transition-state theory on rev-vdW-DF2//r2SCAN+rVV10 (no better than guessing on published processes) run on bare Co(0001) versus amorphous SiO2 with 4.1 OH per nm², initial uptake of HfCl4 after the inhibitor (dimethylamino)trimethylsilane (100 Pa; a layer with a one-molecule gap in each cell wherever it stays), precursor at 10 Pa (remark: this method missed its lab check on sticking probabilities; first steps on ideal surfaces, not a film's selectivity; one patch of a glass that a learned potential made; the slab has a lower form; this approach missed its lab check on selectivity; uptake on Co(0001) may be too high; uptake on SiO2 may be too high) finished: log10 of the Co(0001)/SiO2 uptake rate ratio at 150 °C = 3.1, log10 of the Co(0001)/SiO2 uptake rate ratio at 250 °C = 3.4